DFT results

With r²SCAN+D3(BJ), we obtain for Mg3Sn2ZnO6 (space group P4mm) (at 4.5 GPa) (remark: doubtful) a hole mass (harmonic mean over directions) of 1.656 m_e.

With PET-OMat-S (machine-learned potential), we obtain for rhombohedral ScZn$_{3}$AlO$_{6}$ (space group R3m, No. 160) a volume of 11.6 Å³ per atom.

Calculations on trigonal GaAl$_{5}$N$_{5}$Sb (space group P3m1, No. 156) ((0001) in-plane biaxial strain of +2.25%, no out-of-plane cell relaxation) with HSE06 yield a density of states within about 0.4 eV of the Fermi level of 0.071 states/eV per atom.

Calculations on orthorhombic Au$_{2}$ScInS$_{4}$ (space group P222$_{1}$, No. 17) with HSE06 yield a formation energy of -0.75 eV per atom.

With r2SCAN, we obtain for monoclinic Co$_{2}$Ag$_{2}$CuRh (space group C2/m, No. 12) a net magnetic moment of 0.79 μB per atom.

With PBEsol, we obtain for tetragonal CsVSb (space group P4/nmm, No. 129) a volume of 36.0 Å³ per atom.

With PBEsol, we obtain for tetragonal Sr$_{2}$Ti$_{2}$P$_{2}$OF$_{2}$ (space group I4/mmm, No. 139) a volume of 16.6 Å³ per atom.

Calculations on tetragonal SbPSe (space group P4/nmm, No. 129) with r2SCAN yield a volume of 23.0 Å³ per atom.